Calculated properties

Calculations on La4PdGe (Pmmn) with r2SCAN yield a states at the Fermi level of 0.95 per eV per atom.
With r2SCAN, we obtain for ordered Ba0.3Sr0.6Ca0.1 (P21/m, No. 11) a states at the Fermi level of 0.46 per eV per atom.
With r2SCAN, we obtain for Y4Ir4Ga (C2/m, No. 12) a states at the Fermi level of 0.52 per eV per atom.
With r2SCAN, we obtain for BaGaAl (C2) a states at the Fermi level of 0.27 per eV per atom.